First-principles data

- Ag3Zn3In (P63/m), neutral Ag vacancy, 28-atom cell: r²SCAN average outward displacement of the defect's nearest neighbors -0.055 Å, maximum change in position of a host atom 0.241 Å
- tetragonal ZrIn2Ga (P4/mmm, #123), neutral Ga monovacancy, 32-atom host supercell: r²SCAN average outward displacement of the defect's nearest neighbors -0.028 Å, maximum change in position of a host atom 0.132 Å
- monoclinic ordered In0.5Al0.5As0.25Sb0.75 (Pm, #6), neutral As on the Al site (next to 1 As and 3 Sb), 32-atom host supercell: r²SCAN average outward displacement of the defect's nearest neighbors 0.123 Å, maximum change in position of a host atom 0.234 Å
- cubic Li2AuGe (F-43m, #216), neutral Au monovacancy, 32-atom host supercell: r²SCAN average outward displacement of the defect's nearest neighbors -0.117 Å, maximum change in position of a host atom 0.248 Å
- In5PAsSb3 (Imm2), neutral Sb vacancy (site 1 of 3), 30-atom cell: r²SCAN average outward displacement of the defect's nearest neighbors -0.299 Å, maximum change in position of a host atom 1.081 Å
- trigonal HfCu8In3 (P3m1, #156), neutral Hf on the Cu site (site 4 of 4), 36-atom host supercell: r²SCAN average outward displacement of the defect's nearest neighbors 0.077 Å, maximum change in position of a host atom 0.145 Å
- Sn7SiGe8 (Cm), neutral Ge vacancy (site 5 of 8), 48-atom cell: r²SCAN (remark: doubtful: a label or description may not fit the structure that was computed) average outward displacement of the defect's nearest neighbors -0.547 Å
- BaPd2Al9 (P6/mmm), neutral Pd vacancy, 24-atom cell: r²SCAN average outward displacement of the defect's nearest neighbors -0.222 Å, maximum change in position of a host atom 0.222 Å
- trigonal scandium(III) selenide (Sc2Se3) (P-31c, #163), neutral Sc monovacancy (site 2 of 3), 40-atom host supercell: r²SCAN average outward displacement of the defect's nearest neighbors 0.031 Å, maximum change in position of a host atom 0.239 Å
- Sc4TiN5 (I4/mmm), neutral Ti vacancy, 50-atom cell: r²SCAN average outward displacement of the defect's nearest neighbors 0.204 Å, maximum change in position of a host atom 0.217 Å
- FePdNi6 (P-6m2), neutral Ni vacancy (site 2 of 2), 24-atom cell: GGA-PBEsol average outward displacement of the defect's nearest neighbors -0.019 Å, maximum change in position of a host atom 0.102 Å
- monoclinic iodine (I) (P2/c, #13), neutral single vacancy (site 2 of 2), 32-atom host supercell: rVV10 average outward displacement of the defect's nearest neighbors -0.009 Å, maximum change in position of a host atom 0.164 Å
- MgZn5S5Se (Cm), neutral S vacancy (site 4 of 5), 36-atom cell: r²SCAN average outward displacement of the defect's nearest neighbors -0.236 Å, maximum change in position of a host atom 0.553 Å
- trigonal RbTlZn2Sb2 (P-3m1, #164), neutral Tl on the Rb site, 24-atom host supercell: r²SCAN average outward displacement of the defect's nearest neighbors -0.032 Å, maximum change in position of a host atom 0.048 Å
- Pt5Ag7 (Pm), neutral Ag vacancy (site 6 of 7), 36-atom cell: r²SCAN average outward displacement of the defect's nearest neighbors -0.048 Å, maximum change in position of a host atom 0.254 Å
- monoclinic Cd2OS (Cm, #8), neutral S monovacancy (site 1 of 2), 32-atom host supercell: HSE average outward displacement of the defect's nearest neighbors -0.265 Å, maximum change in position of a host atom 0.600 Å
- monoclinic ordered InGaS1.5Se1.5 (Cm, #8), neutral In monovacancy (5-fold site), 30-atom host supercell: r²SCAN+D3(BJ) average outward displacement of the defect's nearest neighbors -0.426 Å, maximum change in position of a host atom 2.401 Å
- orthorhombic Nb14WRh (Cmmm, #65), neutral Nb monovacancy (site 4 of 6), 32-atom host supercell: r²SCAN average outward displacement of the defect's nearest neighbors -0.022 Å, maximum change in position of a host atom 0.061 Å
- cubic HfCo2 (Fd-3m, #227), neutral Co monovacancy, 24-atom host supercell: r²SCAN average outward displacement of the defect's nearest neighbors -0.049 Å, maximum change in position of a host atom 0.050 Å
- hexagonal La3YO6 (P-6m2, #187), neutral O monovacancy, 30-atom host supercell: r²SCAN average outward displacement of the defect's nearest neighbors 0.095 Å, maximum change in position of a host atom 0.175 Å
- trigonal ordered Sc0.375In0.375Al0.25N (P3m1, #156), neutral Sc on the Al site (site 1 of 2), 32-atom host supercell: r²SCAN average outward displacement of the defect's nearest neighbors 0.148 Å, maximum change in position of a host atom 0.157 Å
- rhombohedral TaMoS3Se (R3m, #160), neutral Se monovacancy, 24-atom host supercell: r²SCAN+D3(BJ) average outward displacement of the defect's nearest neighbors -0.029 Å, maximum change in position of a host atom 0.061 Å
- monoclinic PbSn4Te5 (C2/m, #12), neutral Sn monovacancy (site 1 of 2), 30-atom host supercell: r²SCAN average outward displacement of the defect's nearest neighbors 0.034 Å, maximum change in position of a host atom 0.153 Å
- trigonal MgZn5S5Te (P3m1, #156), neutral S monovacancy (site 1 of 5), 48-atom host supercell: r²SCAN average outward displacement of the defect's nearest neighbors -0.266 Å, maximum change in position of a host atom 0.517 Å